Sn$_{4}$AuK$_{3}$ [Pmmn] by HSE -> longest Sn–neighbour distance in the first coordination sphere 3.125 Å
ordered Sn$_{0.5}$Si$_{0.5}$C$_{3}$ [Amm2], under uniaxial strain of -1% in the [010] direction by r²SCAN+rVV10 -> longest Sn–neighbour distance in the first coordination sphere 2.213 Å, strain averaged over the two transverse directions 0.282 %
Sn$_{2}$HfTe$_{6}$ [C2/m], under uniaxial strain of -0.5% in the [001] direction by r²SCAN+D3(BJ) -> longest Sn–neighbour distance in the first coordination sphere 3.026 Å
SnNb$_{2}$Ca$_{2}$Ge [Cmcm], under uniaxial strain of +1% in the [010] direction by r²SCAN -> longest Sn–neighbour distance in the first coordination sphere 3.410 Å, strain averaged over the two transverse directions -0.192 %
Sn$_{4}$Pd [Ccce], +3% (001) biaxial strain by r²SCAN -> longest Sn–neighbour distance in the first coordination sphere 2.844 Å, strain perpendicular to the (001) plane -3.463 %
SnCdAs$_{2}$ [Ama2] by r²SCAN -> longest Sn–neighbour distance in the first coordination sphere 2.724 Å
Si$_{8}$Ge$_{3}$C$_{3}$Sn$_{2}$ [Pm], at a pressure of 3 GPa by r²SCAN -> longest Sn–neighbour distance in the first coordination sphere 2.583 Å, relative change in volume ΔV/V$_{0}$ -2.769 %
PbSnLa$_{4}$O$_{10}$ [P2/m], under uniaxial strain of +1.5% in the [010] direction by HSE -> longest Sn–neighbour distance in the first coordination sphere 2.174 Å, strain averaged over the two transverse directions -0.511 %
SnGe$_{5}$Se$_{12}$ [C2], under uniaxial strain of +2% in the [100] direction by r²SCAN -> longest Sn–neighbour distance in the first coordination sphere 2.561 Å
ordered Sn$_{3}$Te$_{0.5}$Se$_{0.5}$ [Pmm2], +1.6% (010) biaxial strain by GGA-PBEsol -> longest Sn–neighbour distance in the first coordination sphere 3.288 Å, strain perpendicular to the (010) plane -0.299 %
Sn3PbO8 [Pm], +1% biaxial strain in the (001) plane by r²SCAN -> longest Sn–neighbour distance in the first coordination sphere 2.264 Å, strain perpendicular to the (001) plane -1.305 %
Hg$_{3}$SnCd$_{2}$Te$_{6}$ [Cm], at a pressure of 4 GPa by r²SCAN -> longest Sn–neighbour distance in the first coordination sphere 3.031 Å, relative change in volume ΔV/V$_{0}$ -6.485 %
Sn3S [Pmm2], +2% biaxial strain in the (001) plane by r²SCAN -> longest Sn–neighbour distance in the first coordination sphere 3.104 Å, strain perpendicular to the (001) plane -1.525 %
PtSnTi$_{2}$S$_{8}$ [P2/m], -0.5% (001) biaxial strain by r²SCAN+D3(BJ) -> longest Sn–neighbour distance in the first coordination sphere 2.562 Å, strain perpendicular to the (001) plane 0.443 %
beta-SnS, -1% (010) biaxial strain by r²SCAN -> longest Sn–neighbour distance in the first coordination sphere 2.883 Å, strain perpendicular to the (010) plane 0.470 %
Bi$_{2}$Sn$_{3}$Se$_{3}$Te$_{3}$ [C2/m], +2% (010) biaxial strain by r²SCAN -> longest Sn–neighbour distance in the first coordination sphere 3.249 Å, strain perpendicular to the (010) plane -0.504 %